Calculated properties

Crystal & Symmetry & Functional & Result \\
\hline
LaRuRhGa3 & P-6m2, No. 187 & r²SCAN & D_calc 8.55 g cm⁻³; atomisation energy per atom 4.69 eV/atom; N(E_F) 0.60 per eV per atom \\
Mg4Ni2PtO8 & I4/mmm, No. 139 & r2SCAN+U & D_calc 5.92 g cm⁻³ \\